DFT results

With the filling of voids (a learned potential's choice of filling), we obtain for trigonal KFeMo2O8 (space group P-3m1, trigonal) (element: Li) an inserted Li per f.u. of 1.
Calculations on monoclinic Ni2TiSi2O8 (space group P2_1/c, monoclinic) (element: Li) with the filling of voids (a learned potential's choice of filling) yield an inserted Li per f.u. of 0.5.
With the filling of voids (a learned potential's choice of filling), we obtain for tetragonal Mn4AlSb4 (space group I4/m, tetragonal) (element: Li) an inserted Li per f.u. of 1.
Calculations on orthorhombic K2VO(P2O7) (space group P2_12_12_1, orthorhombic) with the filling of voids (a learned potential's choice of filling) yield an inserted Li per f.u. of 1.
Calculations on triclinic K2BaV2(PO4)4 (space group P-1, triclinic) (element: Li) with the filling of voids (a learned potential's choice of filling) yield an inserted Li per f.u. of 2.
Calculations on orthorhombic PtMo2O8 (space group Pnnm, orthorhombic) (element: Li) with the filling of voids (r2SCAN) yield an inserted Li per f.u. of 2.